Simulation summary

In4AlP4Sb (space group Imm2), -3% biaxial strain in the (001) plane
functional: HSE06
remark: doubtful
imaginary part of the refractive index at 589 nm: 0.231

Hf6Ga2Ge (space group P4/mmm)
functional: r2SCAN
remark: doubtful: two programs disagree under PBEsol
imaginary part of the refractive index at 589 nm: 3.463

As4Se2S3 (space group C2/c), -3.6% uniaxial strain along [100], other dimensions held
functional: r²SCAN+D3(BJ)
remark: doubtful
imaginary part of the refractive index at 589 nm: 0.928

MgHg3Se2Te2 (space group Cmm2)
functional: HSE06
remark: doubtful
imaginary part of the refractive index at 589 nm: 0.443

Pb3CdSe4 (space group Amm2)
functional: evGW0@PBEsol
remark: doubtful
imaginary part of the refractive index at 589 nm: 1.326

AlSn2TaO6 (space group Fm-3m), on the lattice of ScSn2TaO6
functional: PBEsol
remark: doubtful
imaginary part of the refractive index at 589 nm: 0.207

TaMo2Si2C5 (space group P3m1)
functional: r2SCAN
remark: doubtful: two programs disagree under PBEsol
imaginary part of the refractive index at 589 nm: 2.253

In5GaP3Sb3 (space group Pmm2), on the lattice of In5GaAs3Sb3
functional: PBEsol
remark: doubtful
imaginary part of the refractive index at 589 nm: 1.475

W3MoO12 (space group I4mm)
functional: PBEsol
remark: doubtful
imaginary part of the refractive index at 589 nm: 0.593

alpha-germanium monosulfide
functional: HSE06
remark: doubtful
imaginary part of the refractive index at 589 nm: 0.025

Na2CdGeS4 (space group Pmn21)
functional: HSE06
remark: doubtful
imaginary part of the refractive index at 589 nm: 0.000

copper(III) fluoride (space group C2/m)
functional: HSE06+D3(BJ)
imaginary part of the refractive index at 589 nm: 0.000